- GaNbO4 (C2/m, no. 12): HSE06 minimum first-shell coordination distance d_min of Ga 1.896 angstrom, maximum first-shell bond length around gallium 2.103 angstrom
- Ga3Al2Bi3Sb2 (C2, no. 5): r²SCAN minimum first-shell coordination distance d_min of Ga 2.668 angstrom, maximum first-shell bond length around gallium 2.745 angstrom
- Sc2AgGa3 (Pmm2, no. 25), at 16 GPa: r²SCAN (remark: doubtful: two programs disagree under PBEsol) minimum first-shell coordination distance d_min of Ga 2.423 angstrom, maximum first-shell bond length around gallium 2.475 angstrom
- Ga3AlN2P2 (Cm, no. 8): r²SCAN minimum first-shell coordination distance d_min of Ga 1.970 angstrom, maximum first-shell bond length around gallium 2.319 angstrom